Calculations on a (10-12)-oriented surface of hexagonal InAlO3 (#194) with r²SCAN yield a surface energy per unit area of 1.46 J m-2.

With r²SCAN, we obtain for the (10-10) surface of Ca5V4O15 (P321) (remark: perhaps lowered by a distortion) a surface energy per unit area of 0.54 J m-2.

With r²SCAN, we obtain for a (331)-oriented surface of L21 ScCo2Si a surface energy per unit area of 2.04 J m-2.

Calculations on a (0001)-oriented surface of trigonal TlPa3O8 (#164) with r2SCAN+rVV10 yield a surface energy per unit area of 0.17 J m-2.

Calculations on a (321)-oriented surface of cubic La3Pt3Bi4 (#220) with r2SCAN+rVV10 yield a surface energy per unit area of 1.02 J m-2.

Calculations on a (01-1)-oriented surface of triclinic YAc8Sc7O24 (#2) with r²SCAN yield a surface energy per unit area of 1.23 J m-2.

Calculations on the (100) surface of Cu4GaTi3Ru4O24 (Immm) with r²SCAN yield a surface energy per unit area of 0.80 J m-2.

With r2SCAN+rVV10, we obtain for a (10-10)-oriented surface of trigonal Cd2TeS (#156) a surface energy per unit area of 0.35 J m-2.

With r²SCAN, we obtain for the (001) surface of Na3Li4SrAg2Mg2Te8 (C2) a surface energy per unit area of 0.36 J m-2.

Calculations on a (100)-oriented surface of tetragonal Ti8C2N5 (#92) with r²SCAN yield a surface energy per unit area of 1.75 J m-2.

Calculations on a (112)-oriented surface of orthorhombic CoPtP (#62) (nonmagnetic calculation) with r²SCAN yield a surface energy per unit area of 1.51 J m-2.

Calculations on a (110)-oriented surface of tetragonal BaY2Te4 (#122) with r2SCAN+rVV10 (remark: may be polar) yield a surface energy per unit area of 0.61 J m-2.

Calculations on a (100)-oriented surface of monoclinic LiInHfZrS6 (#15) with r2SCAN+rVV10 yield a surface energy per unit area of 0.68 J m-2.

Calculations on a (211)-oriented surface of cubic Ac3AlN (#221) with r²SCAN yield a surface energy per unit area of 0.84 J m-2.

With r²SCAN, we obtain for a (100)-oriented surface of tetragonal BaPbTi2O6 (#107) a surface energy per unit area of 1.14 J m-2.

Calculations on a (01-1)-oriented surface of triclinic Hg3V2O6 (#2) with r2SCAN+rVV10 yield a surface energy per unit area of 0.41 J m-2.